Calculated properties

monoclinic IrSnSe (P2₁/c), In_Sn, 1/12 substitution / PET-OMAD-S (machine-learned potential) / substitutional energy: 0.60 eV
tetragonal KAcCl₄ (P4/mmm), Cs_K, 1/4 substitution / BEEF-vdW (remark: doubtful: it includes the strain energy of another functional's geometry) / substitutional energy: 0.16 eV
NiAl3 (Pnma), Mn substituting for Ni, 1 in 8 / PET-OMat-S (machine-learned potential) / substitutional energy: 0.80 eV
tetragonal Nb₂Pd₉Bi (P4/mmm), Sc_Nb, 1/4 substitution / r2SCAN-L (remark: doubtful: it includes the strain energy of another functional's geometry) / substitutional energy: -2.31 eV
Cd8SSe3Te4 (P3m1), Cl substituting for Se (site 2 of 3), 1 in 9 / DFT (r2SCAN) / substitutional energy: 0.44 eV
monoclinic Ba₄SrAu (P2₁/m), Ga_Au, 1/4 substitution / DFT-PBEsol / substitutional energy: 0.93 eV
Pd20Te7 (R-3), Cl substituting for Te (12-fold site), 1 in 14 / DFT-PBEsol / substitutional energy: 1.72 eV
Pt3Ge2 (Cmcm), Sc substituting for Ge (7-fold site), 1 in 12 / hybrid DFT (HSE06) / substitutional energy: -1.17 eV